DFT results

orthorhombic Y$_4$AuS$_2$ (Cmcm, no. 63) / r2SCAN / interband ε$_2$ at 0.5 eV: 51 / interband ε$_2$ at 0.75 eV: 30 / interband ε$_2$ at 1 eV: 25 / interband ε$_2$ at 1.25 eV: 20 / interband ε$_2$ at 1.5 eV: 14 / interband ε$_2$ at 2 eV: 7.5
hexagonal Tc$_3$Pt (P6$_3$/mmc, no. 194) / r2SCAN / interband ε$_2$ at 0.5 eV: 45 / interband ε$_2$ at 0.75 eV: 57 / interband ε$_2$ at 1 eV: 55 / interband ε$_2$ at 1.25 eV: 39 / interband ε$_2$ at 1.5 eV: 41 / interband ε$_2$ at 2 eV: 45
Cr2MnGeN (I4/mcm) / r2SCAN / interband ε$_2$ at 3 eV: 14 / interband ε$_2$ at 5 eV: 9.1
tetragonal Ba$_2$Cu (I4/mmm, no. 139) / r2SCAN+rVV10 / interband ε$_2$ at 3 eV: 8.0 / interband ε$_2$ at 5 eV: 3.3
tetragonal Sc$_2$CoGa$_8$ (P4/mmm, no. 123) / r2SCAN / interband ε$_2$ at 0.5 eV: 40 / interband ε$_2$ at 0.75 eV: 36 / interband ε$_2$ at 1 eV: 36 / interband ε$_2$ at 1.25 eV: 39 / interband ε$_2$ at 1.5 eV: 30 / interband ε$_2$ at 2 eV: 35
cubic InIr$_4$Se$_8$ (F$\bar{4}$3m, no. 216) / r2SCAN / interband ε$_2$ at 0.5 eV: 9.0 / interband ε$_2$ at 0.75 eV: 5.1 / interband ε$_2$ at 1 eV: 3.1 / interband ε$_2$ at 1.25 eV: 5.4 / interband ε$_2$ at 1.5 eV: 8.0 / interband ε$_2$ at 2 eV: 10
Bi2Te (P-3m1) / r2SCAN+rVV10 / interband ε$_2$ at 3 eV: 14 / interband ε$_2$ at 5 eV: 2.7
tetragonal Nb$_2$RhPt (P4/mmm, no. 123) / r2SCAN / interband ε$_2$ at 0.5 eV: 23 / interband ε$_2$ at 0.75 eV: 18 / interband ε$_2$ at 1 eV: 20 / interband ε$_2$ at 1.25 eV: 24 / interband ε$_2$ at 1.5 eV: 32 / interband ε$_2$ at 2 eV: 36
orthorhombic Mn$_3$CP (Cmcm, no. 63) / r2SCAN / interband ε$_2$ at 3 eV: 15 / interband ε$_2$ at 5 eV: 9.4
tetragonal ScAsSe (I4/mmm, no. 139) / r2SCAN / interband ε$_2$ at 3 eV: 13 / interband ε$_2$ at 5 eV: 9.2
rhombohedral Mg$_3$Cu$_7$Zn$_2$ (R$\bar{3}$m, no. 166) / r2SCAN / interband ε$_2$ at 0.5 eV: 106 / interband ε$_2$ at 0.75 eV: 45 / interband ε$_2$ at 1 eV: 22 / interband ε$_2$ at 1.25 eV: 19 / interband ε$_2$ at 1.5 eV: 9.6 / interband ε$_2$ at 2 eV: 7.9
orthorhombic La$_4$Ni$_2$C$_5$ (Pmm2, no. 25) / r2SCAN / interband ε$_2$ at 0.5 eV: 16 / interband ε$_2$ at 0.75 eV: 11 / interband ε$_2$ at 1 eV: 12 / interband ε$_2$ at 1.25 eV: 16 / interband ε$_2$ at 1.5 eV: 21 / interband ε$_2$ at 2 eV: 12
Zr6CoP2 (P-62m) / r2SCAN / interband ε$_2$ at 3 eV: 13 / interband ε$_2$ at 5 eV: 12
orthorhombic La$_3$Rh$_2$Ge$_7$ (Cmmm, no. 65) / r2SCAN / interband ε$_2$ at 0.5 eV: 59 / interband ε$_2$ at 0.75 eV: 38 / interband ε$_2$ at 1 eV: 31 / interband ε$_2$ at 1.25 eV: 23 / interband ε$_2$ at 1.5 eV: 25 / interband ε$_2$ at 2 eV: 21
monoclinic MgZr$_3$N (C2/m, no. 12) / r2SCAN / interband ε$_2$ at 3 eV: 11 / interband ε$_2$ at 5 eV: 6.2
orthorhombic PrRhC$_2$ (Amm2, no. 38) / r2SCAN / interband ε$_2$ at 3 eV: 9.8 / interband ε$_2$ at 5 eV: 7.7
CsCl-type dysprosium antimonide / r2SCAN+rVV10 / interband ε$_2$ at 0.5 eV: 82 / interband ε$_2$ at 0.75 eV: 34 / interband ε$_2$ at 1 eV: 18 / interband ε$_2$ at 1.25 eV: 9.6 / interband ε$_2$ at 1.5 eV: 6.8 / interband ε$_2$ at 2 eV: 5.8
tetragonal Sc$_4$RuGa$_3$ (P4/mmm, no. 123) / r2SCAN / interband ε$_2$ at 3 eV: 16 / interband ε$_2$ at 5 eV: 9.8
monoclinic YNi$_9$Si$_3$ (C2/m, no. 12) / r2SCAN / interband ε$_2$ at 0.5 eV: 106 / interband ε$_2$ at 0.75 eV: 67 / interband ε$_2$ at 1 eV: 46 / interband ε$_2$ at 1.25 eV: 34 / interband ε$_2$ at 1.5 eV: 27 / interband ε$_2$ at 2 eV: 20
rhombohedral Sr$_2$Zn$_{15}$In$_2$ (R$\bar{3}$m, no. 166) / r2SCAN / interband ε$_2$ at 0.5 eV: 117 / interband ε$_2$ at 0.75 eV: 75 / interband ε$_2$ at 1 eV: 63 / interband ε$_2$ at 1.25 eV: 54 / interband ε$_2$ at 1.5 eV: 49 / interband ε$_2$ at 2 eV: 38
orthorhombic YAg$_7$Al$_5$ (Imm2, no. 44) / r2SCAN / interband ε$_2$ at 0.5 eV: 68 / interband ε$_2$ at 0.75 eV: 64 / interband ε$_2$ at 1 eV: 54 / interband ε$_2$ at 1.25 eV: 40 / interband ε$_2$ at 1.5 eV: 28 / interband ε$_2$ at 2 eV: 23
La2ZnRhO6 (R-3) / r2SCAN / interband ε$_2$ at 3 eV: 1.8 / interband ε$_2$ at 5 eV: 4.4
Fe (R-3m) / r2SCAN / interband ε$_2$ at 3 eV: 16 / interband ε$_2$ at 5 eV: 5.7
ScRhGa (Pnma) / r2SCAN / interband ε$_2$ at 3 eV: 15 / interband ε$_2$ at 5 eV: 8.7
hexagonal Mg$_7$Zr (P$\bar{6}$m2, no. 187) / r2SCAN / interband ε$_2$ at 3 eV: 10 / interband ε$_2$ at 5 eV: 2.1
tetragonal Y$_2$Ir$_4$ZnSi$_3$ (P$\bar{4}$m2, no. 115) / r2SCAN / interband ε$_2$ at 0.5 eV: 49 / interband ε$_2$ at 0.75 eV: 31 / interband ε$_2$ at 1 eV: 33 / interband ε$_2$ at 1.25 eV: 18 / interband ε$_2$ at 1.5 eV: 20 / interband ε$_2$ at 2 eV: 21
orthorhombic ScAg$_7$Zn$_5$ (Imm2, no. 44) / r2SCAN / interband ε$_2$ at 0.5 eV: 125 / interband ε$_2$ at 0.75 eV: 82 / interband ε$_2$ at 1 eV: 48 / interband ε$_2$ at 1.25 eV: 29 / interband ε$_2$ at 1.5 eV: 23 / interband ε$_2$ at 2 eV: 12
tetragonal La$_2$Cu$_4$Ga$_3$Al (P$\bar{4}$m2, no. 115) / r2SCAN / interband ε$_2$ at 3 eV: 9.5 / interband ε$_2$ at 5 eV: 8.4
HoNi4Cd (F-43m) / r2SCAN / interband ε$_2$ at 3 eV: 9.6 / interband ε$_2$ at 5 eV: 7.6
tetragonal Ba$_2$Au$_4$InAl$_3$ (P$\bar{4}$m2, no. 115) / r2SCAN / interband ε$_2$ at 3 eV: 5.7 / interband ε$_2$ at 5 eV: 6.2
tetragonal Ca$_3$Au$_2$Ga (P4/mmm, no. 123) / r2SCAN / interband ε$_2$ at 3 eV: 6.2 / interband ε$_2$ at 5 eV: 5.1
tetragonal CaY$_3$Zn$_2$ (P4/mmm, no. 123) / r2SCAN / interband ε$_2$ at 0.5 eV: 49 / interband ε$_2$ at 0.75 eV: 44 / interband ε$_2$ at 1 eV: 35 / interband ε$_2$ at 1.25 eV: 24 / interband ε$_2$ at 1.5 eV: 23 / interband ε$_2$ at 2 eV: 15